Computed values

Q: What does r2SCAN+U+rVV10 give for MnTlK2Br6 (P-1, triclinic)?
A: The VB1–VB2 splitting in the spin channel of the VBM is 0.03 eV.

Q: What does r2SCAN+rVV10 give for ErMo(CN)8·4H2O (P4/nmm)?
A: The VB1–VB2 splitting in the spin channel of the VBM is 0.90 eV.

Task: estimate the r2SCAN+U result for MgVBO4 (Cmcm).
Answer: VB1–VB2 splitting in the spin channel of the VBM 0.00 eV

Q: What does r2SCAN+U+rVV10 give for MnCs4As2Cl12 (R-3m, rhombohedral)?
A: The VB1–VB2 splitting in the spin channel of the VBM is 0.15 eV.

Task: estimate the r2SCAN result for AgMgCr2O8 (C2/m).
Answer: VB1–VB2 splitting in the spin channel of the VBM 0.18 eV

Task: estimate the r2SCAN+rVV10 result for Tl2TaBr4Cl2 (C2/m).
Answer: VB1–VB2 splitting in the spin channel of the VBM 2.17 eV

Q: What does r2SCAN+rVV10 give for Cs2Br5Cl12 (C2/m, monoclinic)?
A: The VB1–VB2 splitting in the spin channel of the VBM is 0.00 eV.

Task: estimate the r2SCAN+rVV10 result for BiMnNa (P4/nmm, tetragonal).
Answer: VB1–VB2 splitting in the spin channel of the VBM 0.00 eV